crystal; symmetry; method; dense-line contrast of the mask [%]; two-pitch best-focus delta of the mask [nm]
yttrium scandium sulfide YScS2; R-3m; Meep, on r2SCAN; 99.2; 7.0
CsCl-type PdIn; -; Meep, on r2SCAN; 95.0; 7.2
intermetallic Pr9Ga4; I4/m; Meep, on r2SCAN; 93.3; 12.9
Nd4Sb3; I-43d; Meep, on r2SCAN+rVV10; 92.8; 9.0
intermetallic PdCu7; Fm-3m; Meep, on r2SCAN; 94.3; 12.2
Zr6FeSn2; P-62m; Meep, on r2SCAN; 93.9; 8.3
intermetallic CsHgTl4; P-6m2; Meep, on r2SCAN; 95.6; 17.7
terbium silver antimonide TbAgSb2; P4/nmm; Meep, on r2SCAN; 92.8; 11.0
intermetallic Ca3Pt2Bi3; Cmcm; Meep, on r2SCAN+rVV10; 94.2; 8.0
intermetallic ScPtZn; Cmcm; Meep, on r2SCAN; 92.7; 10.1
MgZr2N3; Pnma; Meep, on r2SCAN; 99.6; 8.6
intermetallic FeCo3Al2; P4/mmm; Meep, on r2SCAN; 97.0; 5.8